First-principles data

compound  symmetry  case  functional  remark  result
amorphous SiO₂ capped with amorphous HfO₂  -  Hf atom (bonded to 7 O at 2.01 to 2.37 Å; 4.6 Å from the defect's centre; 0.3 Å into the amorphous HfO2 from the interface) at interstitial H (charge +1; 1.3 Å into the amorphous HfO2 from the interface) in a stack  PBEsol ΔSCF on HSE06 geometries  atoms' shifts narrowly missed their lab check; one small model of the interface; includes a wider rearrangement of the stack; the frozen core made Hf's shifts 21% too large in test molecules  ΔBE (Hf 4f, same atom, with defect minus without) 0.26 eV; Hf 4f ΔBE, initial-state part (with defect minus without, same atom) 0.28 eV; Hf 4f chemical shift due to final-state effects, relative to the same atom in the defect-free system -0.02 eV
HfO₂/SiO₂ bilayer on (110) silicon  -  Hf atom (bonded to 6 O at 1.97 to 2.34 Å and 1 H at 2.03 Å; bonded to the added H; 1.2 Å into the amorphous HfO2 from the SiO2/HfO2 interface nearest the channel's lower face) at interstitial H (charge -1; 0.6 Å into the amorphous SiO2 from the SiO2/HfO2 interface nearest the channel's lower face) in a stack  HSE06 ΔSCF  atoms' shifts narrowly missed their lab check; one small model of the interface; a final state kept from drawing electrons into an empty level; the frozen core made Hf's shifts 21% too large in test molecules  Hf 4f chemical shift from the average binding energy in the bulk-like region of the amorphous HfO₂ in the absence of the defect -0.63 eV
o-Hf₀.₅Zr₀.₅O₂(100) on a-SiO₂  -  Hf atom (bonded to 1 H at 1.90 Å and 7 O at 2.02 to 2.54 Å; bonded to the added H; 0.8 Å into the orthorhombic Hf0.5Zr0.5O2 from the interface) at an O vacancy with added 2 H (charge 0; 0.9 Å into the orthorhombic Hf0.5Zr0.5O2 from the interface) in a stack  PBEsol ΔSCF on HSE06 geometries  atoms' shifts narrowly missed their lab check; one small model of the interface; the alloy is an ordered stand-in; the frozen core made Hf's shifts 21% too large in test molecules  ΔBE (Hf 4f, same atom, with defect minus without) 0.04 eV; Hf 4f ΔBE, initial-state part (with defect minus without, same atom) 0.20 eV; Hf 4f chemical shift due to final-state effects, relative to the same atom in the defect-free system -0.16 eV
monoclinic HfO2  P21/c  In on Hf's site next to a vacancy of O, charge -3, on the O site with 3 Hf at 2.04 to 2.14 Å, atom: Hf with 6 O at 2.12 to 2.26 Å, 2.0 Å from the defect  PBEsol ΔSCF on r²SCAN geometries  such values missed their lab check, which had only other elements; the frozen core may make Hf's shifts 10 to 20% too large  ΔBE(Hf 4f) vs. defect-free bulk -1.84 eV